Computed values

DD-PBE0 on HSE06 geometries predicts that Be on Al's site next to a vacancy of Al in wurtzite AlN [P63mc] (charge -1, spin 3/2, about Cs symmetry, nucleus: N with 3 Al at 1.85 to 1.86 Å, 3.47 Å from the atom with the most spin, mean of 2 alike) (remark: a state with opposed spins is lower; the ground state is unsure) has an isotropic part of the nitrogen-14 hyperfine tensor of 10.1 MHz, a nitrogen-14 anisotropic hyperfine parameter (A∥ − a)/2 of 8.46 MHz, a ¹⁴N NQCC of 3.53 MHz and a net spin within the atom's Voronoi cell of 0.546 electrons.